{"compound": "Ir₄NiW₃", "space_group": "I4/mmm, No. 139", "method": "DFT (r2SCAN)", "unscreened intraband plasma energy [eV]": 4.29, "minimum unscreened ħω_p over polarizations [eV]": 2.92, "opaque-surface solar absorptance α_sol [%]": 36, "daylight transmission at 10 nm thickness [%]": 11, "spectral extent of optical hyperbolicity [eV]": 0.00, "average interband dielectric loss factor ε″ over the 800–2500 nm band": 56}
{"compound": "TlCuSnTe3", "space_group": "P21/m", "method": "r²SCAN+rVV10", "theoretical energy gap [eV]": 0.00}
{"compound": "TaCrIr2", "space_group": "I4/mmm", "method": "DFT (r2SCAN)", "ε_2 at 3 eV excluding the intraband (Drude) term": 25, "ε_2 at 5 eV excluding the intraband (Drude) term": 14}
{"compound": "Sr₅P₄", "space_group": "Cmce, No. 64", "method": "r²SCAN+rVV10", "d_NN(P–P) [Å]": 2.31, "Sr–P nearest-neighbor distance [Å]": 3.03}